When Fm-3m BaF2(111) grown on Pmn21 Ag3PS4(010) is calculated with r²SCAN+rVV10 with HSE06 band edges, the valence offset (film less substrate) is -3.30 eV and the conduction offset (film less substrate) is 3.24 eV.
When Fm-3m RbF(100) grown on Fm-3m NaCl(100) is calculated with r²SCAN+rVV10 with HSE06 band edges, the valence offset (film less substrate) is -1.56 eV and the conduction offset (film less substrate) is -0.501 eV.
When Fm-3m SrSe(100) grown on F-43m AlSb(110), coincidence cell 2 is calculated with r²SCAN+rVV10 with HSE06 band edges, the valence offset (film less substrate) is -0.976 eV and the conduction offset (film less substrate) is 0.410 eV.
We ran r²SCAN+rVV10 with HSE06 band edges on Fm-3m NaF(100) grown on Fm-3m Rb2TeCl6(100) and found that its valence offset (film less substrate) is -2.79 eV and its conduction offset (film less substrate) is 2.97 eV.
We ran r²SCAN+rVV10 with HSE06 band edges on Pca21 ZrO2(210) grown on P63mc ZnO(11-20) and found that its valence offset (film less substrate) is -0.181 eV and its conduction offset (film less substrate) is 2.80 eV.
We ran r²SCAN+rVV10 with HSE06 band edges on P21/c TaON(11-1) grown on P21/c HfO2(11-1) and found that its valence offset (film less substrate) is 1.08 eV and its conduction offset (film less substrate) is -1.51 eV.
We ran r²SCAN+rVV10 with HSE06 band edges on Fm-3m Na2Se(110) grown on Pnma SnSe(100), coincidence cell 2 and found that its valence offset (film less substrate) is -1.25 eV and its conduction offset (film less substrate) is 0.716 eV.
When P21/c HfO2(11-1) on P-4m2 InGaSb2(100) [zincblende (110)] is calculated with r²SCAN+rVV10 with HSE06 band edges, the valence offset (film less substrate) is -3.32 eV and the conduction offset (film less substrate) is 2.24 eV.